Computed values

Q: What does hybrid DFT (HSE06) give for Ac2NaNbO6 (#14)?
A: The calculated band gap is 5.11 eV.